| Formula | Case | Method | Remark | Dipolar hyperfine constant T for ⁴⁷Ti (A∥ = a_iso + 2T) [MHz] |
|---|---|---|---|---|
| periclase (magnesium oxide) | Ti dopant on a Mg site, charge 0, spin 1, about C2h symmetry, nucleus: Ti with 6 O at 2.14 to 2.19 Å, part of the defect and with the most spin | r2SCAN on HSE06 geometries | transition-metal guests' couplings missed their lab check; the orbital term is left out, and may be large; in a test radical the isotropic part was over 25% off the all-electron value | -6.78 |